DFT results

Cs$_{2}$RbAg$_{3}$P$_{2}$ (cesium rubidium silver phosphide) (R$\bar{3}$m, no. 166) by r2SCAN+rVV10 => volume 30.2 Å³ per atom
Ti-Pt-Zn compound Ti$_{6}$PtZn$_{5}$ (Cmmm, no. 65) by DFT-r2SCAN => volume 15.4 Å³ per atom